Calculated properties

| Crystal | Theory | Remark | Result |
|---|---|---|---|
| R-3m Ti5Al2C3(0001) on Fd-3m ZnCr2O4(111) | r²SCAN+rVV10 with HSE06 band edges | this method failed a lab check: a barrier's change between two metals on one substrate | n-type Schottky barrier 1.72 eV; p-type Schottky barrier 2.54 eV |
| Fm-3m Al(111) on Pna21 BeSiN2(100), fit 3 | r²SCAN+rVV10 with HSE06 band edges | this method failed a lab check: a barrier's change between two metals on one substrate | n-type Schottky barrier 3.07 eV; p-type Schottky barrier 3.43 eV |
| P4/mmm FePt(001)/Fd-3m Si(100) | r²SCAN+rVV10 with HSE06 band edges | this method failed a lab check: a barrier's change between two metals on one substrate | n-type Schottky barrier 0.564 eV; p-type Schottky barrier 0.552 eV |
| Fm-3m ZrC(100)/P2<sub>1</sub>2<sub>1</sub>2<sub>1</sub> Ag<sub>2</sub>GeO<sub>3</sub>(001) | r²SCAN+rVV10 with HSE06 band edges | this method failed a lab check: a barrier's change between two metals on one substrate | n-type Schottky barrier -0.0393 eV; p-type Schottky barrier 1.28 eV |
| Fm-3m Al(110)/Fm-3m K<sub>2</sub>Pt(110), fit 3 | r²SCAN+rVV10 with HSE06 band edges | this method failed a lab check: a barrier's change between two metals on one substrate | n-type Schottky barrier 0.278 eV; p-type Schottky barrier 1.55 eV |
| P-6m2 WN(10-12)/Cmc2<sub>1</sub> SrBi<sub>2</sub>Ta<sub>2</sub>O<sub>9</sub>(100) | r²SCAN+rVV10 with HSE06 band edges | this method failed a lab check: a barrier's change between two metals on one substrate | n-type Schottky barrier 1.29 eV; p-type Schottky barrier 2.44 eV |
| Fm-3m Al(111)/P-3m1 CaMg<sub>2</sub>Sb<sub>2</sub>(0001) | r²SCAN+rVV10 with HSE06 band edges | this method failed a lab check: a barrier's change between two metals on one substrate | n-type Schottky barrier 0.848 eV; p-type Schottky barrier 0.326 eV |
| amorphous Zr0.6Al0.4O1.54N0.17 on GaN | r²SCAN with hybrid band edges | a learned potential made the glass; this method failed a lab check: barrier for electrons | conduction band offset (barrier for electrons) 1.75 eV |
| Fm-3m Pd(111) on R-3m LaSb5O12(10-14) | r²SCAN+rVV10 with HSE06 band edges | this method failed a lab check: a barrier's change between two metals on one substrate | n-type Schottky barrier 1.97 eV; p-type Schottky barrier 2.74 eV |
| Cmcm HfGe<sub>2</sub>(001)/Amm2 SrNb<sub>6</sub>O<sub>16</sub>(010) | r²SCAN+rVV10 with HSE06 band edges | this method failed a lab check: a barrier's change between two metals on one substrate | n-type Schottky barrier 0.0405 eV; p-type Schottky barrier 3.10 eV |
| Pnma HfSi(001)/P2<sub>1</sub>/m Zn<sub>3</sub>Mo<sub>2</sub>O<sub>9</sub>(001) | r²SCAN+rVV10 with HSE06 band edges | this method failed a lab check: a barrier's change between two metals on one substrate | n-type Schottky barrier 1.27 eV; p-type Schottky barrier 3.13 eV |
| NiAl on In2AsP(001) | r²SCAN with HSE06 band edges | this method failed a lab check: a barrier's change between two contacts on one III–V crystal; this method failed a lab check: a barrier's change between two nitrides or other such compounds on Si or Ge | n-type Schottky barrier -0.0761 eV; p-type Schottky barrier 0.827 eV |
| amorphous Ca<sub>0.9</sub>Al<sub>0.1</sub>O<sub>1.05</sub>–GaN interface | r²SCAN with hybrid band edges | a learned potential made the glass; this method failed a lab check: barrier for electrons | conduction band offset (barrier for electrons) 1.26 eV |
| monolayer ZrSe2 on TiSe2 | r²SCAN+rVV10 with HSE06 band edges | this method failed a lab check: a barrier's change between two contacts, against spectra | n-type Schottky barrier 0.520 eV; p-type Schottky barrier 0.523 eV |
| Im-3m Ta(110)/I4/mmm Sr<sub>4</sub>P<sub>2</sub>O(101) | r²SCAN+rVV10 with HSE06 band edges | this method failed a lab check: a barrier's change between two metals on one substrate | n-type Schottky barrier -0.101 eV; p-type Schottky barrier 2.01 eV |
| I4<sub>1</sub>md NbP(001)/Pm-3m PbTiO<sub>3</sub>(110) | r²SCAN+rVV10 with HSE06 band edges | this method failed a lab check: a barrier's change between two metals on one substrate | n-type Schottky barrier 0.192 eV; p-type Schottky barrier 2.51 eV |